formula & space group & method & density of states at the Fermi energy [per eV per atom] \\
\hline
Hf4N8Sc3Ti & R-3m, rhombohedral & DFT-r2SCAN & 0.26 \\